Calculated properties

Compound, System, Theory, Remark, Result
hydroxylated anatase TiO2(001) surface (4.7 terminal OH/nm²), "Ti atom (in Cl3Ti; bonded to 3 Cl, and to 2 O of the surface) of the adsorbed product of the step O-H* + TiCl4 → O-TiCl3* + HCl, areal coverage of 0.78 per square nanometer", r²SCAN ΔSCF on r²SCAN+rVV10 geometries, "its lab check passed, but had no case like this; the real surface's full reconstruction is left out; the product may have lower forms; less sure, as electrons probably drifted into a level that the hole pulls down; less sure for a transition metal in a compound", Ti 2p3/2 relative binding energy (substrate line set to zero) -0.12 eV; Ti 2p3/2 core-level shift from the substrate line (final-state part only) 0.28 eV
bare C54-TiSi2(001), "surface Ti atom (bonded to 6 Si, and to 5 C of the adsorbate; 0.5 Å above the adsorbate-free surface's top heavy atom) beside intact adsorbed Pt(MeCp)Me3, coverage 0.64 per nm²", RPBE ΔSCF on r²SCAN+rVV10 geometries, "its lab check passed, but had no case like this; the thin slab distorts; the surface is metastable, as it has a lower form; partly dissociated, with a bond stretched by over 18%; at best metastable, as a reacted form is lower", Ti 2p3/2 relative binding energy (substrate line set to zero) 0.86 eV
pristine TiN(100), "surface Ti atom (bonded to 5 N, and to N of the adsorbate; 0.1 Å below the adsorbate-free surface's top heavy atom) beside intact adsorbed NEt3, areal coverage of 0.86 per square nanometer", RPBE ΔSCF on r²SCAN+rVV10 geometries, "its lab check passed, but had no case like this", Ti 2p3/2 relative binding energy (substrate line set to zero) 0.14 eV
clean Mo(110), "Ti atom (in Cl2Ti; bonded to 2 Cl, and to 4 Mo of the surface) of reacted TiCl4 (split into Cl2Ti (on Mo) and 2 × Cl (on Mo)), areal coverage of 0.89 per square nanometer", r²SCAN ΔSCF on r²SCAN+rVV10 geometries, not checked against measurements; other products may be lower; less sure for a transition metal in a compound, "ΔBE(Ti 2p3/2) vs. Ti bonded to 4 Cl in gas-phase TiCl4, after adding the work function Φ of the adsorbate-free surface -6.15 eV; Ti 2p3/2 binding-energy shift excluding final-state relaxation, with the pre-adsorption surface work function added (reference: Ti bonded to 4 Cl in gas-phase TiCl4) -2.47 eV; core-hole relaxation component of the titanium 2p3/2 binding energy shift relative to Ti bonded to 4 Cl in an isolated TiCl4 molecule, vacuum-aligned by adding the work function of the adsorbate-free slab -3.68 eV"